DFT results

Ti4Mo (I4/m) was studied in WC, where its density of states within about 0.2 eV of the Fermi energy equals 1.581 states/eV per atom. Ca2CuGe2 (C2/m) (-0.5% uniaxial strain along [100]) was studied in DFT-PBEsol, where its density of states within about 0.2 eV of the Fermi energy equals 0.319 states/eV per atom, its strain energy per atom equals 0.215 meV per atom and its uniaxial stress σ (positive in tension) equals -0.498 GPa. Within WC, CdSe (cadmium(II) selenide) (Fm-3m) ([110]–[001] shear strain: +3.6%) is found to have a density of states within about 0.2 eV of the Fermi energy of 0.299 states/eV per atom, a mean Fermi speed of 4.246 10⁵ m/s, a strain energy per atom of 2.396 meV per atom and a τ of 0.954 GPa. MgBi2N (P63/mmc) was studied in DFT-HSE06 (remark: doubtful), where its density of states within about 0.2 eV of the Fermi energy equals 0.442 states/eV per atom. Sc4ZrHg (P4/mmm) was studied in rev-vdW-DF2, where its density of states within about 0.2 eV of the Fermi energy equals 1.525 states/eV per atom. Cu6SnGe (P4/mmm) was studied in DFT-HSE06, where its density of states within about 0.2 eV of the Fermi energy equals 0.227 states/eV per atom. La2Au6Al (P-3m1) (uniaxial strain ε = -1.6% along [0001]) was studied in DFT (LDA), where its density of states within about 0.2 eV of the Fermi energy equals 0.425 states/eV per atom. YCoRuGe2 (I-4m2) was studied in AM05, where its density of states within about 0.2 eV of the Fermi energy equals 0.437 states/eV per atom. Within DFT-HSE06, SnGe2 (P6222) is found to have a density of states within about 0.2 eV of the Fermi energy of 0.440 states/eV per atom. VRhAu (I4mm) was studied in DFT-PBEsol, where its density of states within about 0.2 eV of the Fermi energy equals 0.941 states/eV per atom and its mean Fermi speed equals 2.207 10⁵ m/s. Within DFT-PBEsol, CrCd3 (Pm-3m) (remark: not the ground state) is found to have a density of states within about 0.2 eV of the Fermi energy of 0.566 states/eV per atom, a mean Fermi speed of 6.862 10⁵ m/s, a spin polarization near E_F of -6.92 %, a Voigt–Reuss–Hill shear modulus of 27.28 GPa, a modulus of elasticity (Hill average) of 73.03 GPa and a C11 of 93.45 GPa. Within DFT-PBEsol, VHfCN (R3m) (-1.5% uniaxial strain along [1-100]) is found to have a density of states within about 0.2 eV of the Fermi energy of 0.426 states/eV per atom, a mean Fermi speed of 4.160 10⁵ m/s, a strain energy per atom of 3.371 meV per atom and a uniaxial stress σ (positive in tension) of -7.008 GPa. Within DFT-r2SCAN, Hf3Co2Ni3 (P-62m) is found to have a density of states within about 0.2 eV of the Fermi energy of 0.668 states/eV per atom. Co3PdNi2 (P3m1) was studied in N12, where its density of states within about 0.2 eV of the Fermi energy equals 1.133 states/eV per atom, its spin polarization near E_F equals -72.08 % and its largest local spin magnetic moment μ_spin equals 1.690 μB. Pt (R-3m) was studied in DFT-PBEsol, where its density of states within about 0.2 eV of the Fermi energy equals 1.817 states/eV per atom and its mean Fermi speed equals 3.548 10⁵ m/s. BaRhCoSn2 (P4/nmm) (lattice fixed to that of BaRhIrSn2) was studied in DFT-PBEsol (remark: doubtful), where its density of states within about 0.2 eV of the Fermi energy equals 0.886 states/eV per atom. Within rVV10, NbCo2Fe (P4/mmm) (remark: not the ground state) is found to have a density of states within about 0.2 eV of the Fermi energy of 0.874 states/eV per atom, a mean Fermi speed of 3.098 10⁵ m/s, a spin polarization near E_F of -23.53 %, a Voigt–Reuss–Hill shear modulus of 72.25 GPa, a modulus of elasticity (Hill average) of 192.4 GPa and a C11 of 247.2 GPa. W3Co3Pt2 (Pmm2) was studied in DFT-PBEsol, where its density of states within about 0.2 eV of the Fermi energy equals 1.009 states/eV per atom, its spin polarization near E_F equals -34.89 % and its largest local spin magnetic moment μ_spin equals 1.639 μB. Within rev-vdW-DF2, NbSnPtSe6 (R3) (external pressure of 1 GPa) is found to have a density of states within about 0.2 eV of the Fermi energy of 0.489 states/eV per atom. Within r2SCAN+rVV10, W2VSe6 (C2/m) is found to have a density of states within about 0.2 eV of the Fermi energy of 0.439 states/eV per atom, a spin polarization near E_F of 52.46 % and a largest local spin magnetic moment μ_spin of 1.174 μB. Pd2Ge (P63/mmc) was studied in MS2, where its density of states within about 0.2 eV of the Fermi energy equals 0.513 states/eV per atom. Within DFT (LDA), Ta4NbMo (Amm2) is found to have a density of states within about 0.2 eV of the Fermi energy of 1.171 states/eV per atom. Within DFT-PBEsol, In4AlN3As2 (Cm) is found to have a density of states within about 0.2 eV of the Fermi energy of 0.090 states/eV per atom. AuSnSb (F-43m) was studied in DFT-r2SCAN, where its density of states within about 0.2 eV of the Fermi energy equals 0.334 states/eV per atom, its mean Fermi speed equals 6.220 10⁵ m/s, its Voigt–Reuss–Hill shear modulus equals 9.50 GPa, its modulus of elasticity (Hill average) equals 27.33 GPa, its polycrystalline Poisson's ratio ν (Hill average) equals 0.438 and its v_L (polycrystal) equals 3.054 km s⁻¹.